| Crystal | Space group | Case | Theory | Result |
|---|---|---|---|---|
| CoPdNi2 | P3m1 | (11-20) surface, 7.7 Å film | HISS | electronic density of states near the Fermi level (within about 0.2 eV) 0.249 states/eV per atom; spin polarization P close to the Fermi level -20.96 % |
| ScNi5Al4 | P4/mmm | (110) surface, 6.1 Å film | DFT-HSE06 | electronic density of states near the Fermi level (within about 0.2 eV) 0.418 states/eV per atom |
| TiVN | P3m1 | - | optB88-vdW | electronic density of states near the Fermi level (within about 0.2 eV) 0.415 states/eV per atom; mean carrier speed at the Fermi energy 2.210 10⁵ m/s |
| TiTaNb2N4 | P4mm | (110) surface, 4.3 Å film | DFT-HSE06 | electronic density of states near the Fermi level (within about 0.2 eV) 0.395 states/eV per atom |
| SrIn2Bi | Pmmn | (100) facet, slab thickness = 9.7 Å | rev-vdW-DF2 | electronic density of states near the Fermi level (within about 0.2 eV) 0.361 states/eV per atom |
| Ti2Mo3Si3 | Ibam | (100) facet, slab thickness = 9.6 Å | DFT-HSE06 | electronic density of states near the Fermi level (within about 0.2 eV) 0.502 states/eV per atom |
| MgZr3 | Pmmn | (001) surface, 11.0 Å film | DFT-HSE06 | electronic density of states near the Fermi level (within about 0.2 eV) 0.608 states/eV per atom |
| CaPd4Sn2 | I4/mcm | (101) surface, 5.8 Å film | optPBE-vdW | electronic density of states near the Fermi level (within about 0.2 eV) 0.421 states/eV per atom |
| HfTiMoNi | P4mm | (110) facet, slab thickness = 6.7 Å | HISS+SOC | electronic density of states near the Fermi level (within about 0.2 eV) 0.619 states/eV per atom |
| SrSb2 | P21/m | - | DFT-PBEsol | electronic density of states near the Fermi level (within about 0.2 eV) 0.250 states/eV per atom |
| CaAg2GeSi | I4mm | (100) facet, slab thickness = 6.4 Å | DFT-PBEsol | electronic density of states near the Fermi level (within about 0.2 eV) 0.357 states/eV per atom |
| MnFeS2 | P-4m2 | sheet, 1 layer | HSE06+D3(BJ) | electronic density of states near the Fermi level (within about 0.2 eV) 0.307 states/eV per atom; spin polarization P close to the Fermi level 98.63 %; highest spin magnetic moment among all atomic sites 3.916 μ_B |
| AgSnBi | I4mm | (110) facet, slab thickness = 11.9 Å | DFT-r2SCAN | electronic density of states near the Fermi level (within about 0.2 eV) 0.368 states/eV per atom |
| Rh4Zn3Sb | I4/mmm | (100) facet, slab thickness = 6.5 Å | r²SCAN+D3(BJ) | electronic density of states near the Fermi level (within about 0.2 eV) 0.548 states/eV per atom |
| Nb2CuCS2 | P3m1 | - | HSEsol | electronic density of states near the Fermi level (within about 0.2 eV) 0.200 states/eV per atom |
| Ta2Rh2In | - | (001) film, about 8 Å thick (on the ordered crystal's own axes), with Mo for the outermost Ta | DFT-r2SCAN | electronic density of states near the Fermi level (within about 0.2 eV) 1.357 states/eV per atom |